Computed values

(11-20)-oriented Ba3GeO4 surface (space group R3m) by r²SCAN (remark: on (11−20), with the saddle 0.24 eV below the gas) => Ea(NH3(g) dissociative adsorption, r2SCAN) 0.00 eV
LuBi (space group P63/mmc), (10-10) surface by r²SCAN (remark: on (10−10), with the saddle 0.19 eV below the gas) => Ea(NH3(g) dissociative adsorption, r2SCAN) 0.00 eV